DFT results

compound & system & theory & remark & quadrupole coupling C_Q of ⁶⁷Zn [MHz] & field-gradient asymmetry η \\
\hline
a-InGaZnO$_4$ at a low density of 4.75 g/cm³ & Zn atom (bonded to 4 O; 3.61 Å from the defect) at an O vacancy (charge +2; the missing O was bonded to 3 In and 1 Ga; nearest metals In at 2.4 Å, In at 2.6 Å, Ga at 2.7 Å, In at 3.0 Å and Zn at 3.6 Å) & r²SCAN & such values missed their lab check; a learned potential made the glass; the structure isn't a minimum in HSE06; includes a lasting rearrangement of the glass; the sign means little, as η is near 1 & 33.9 & 0.91 \\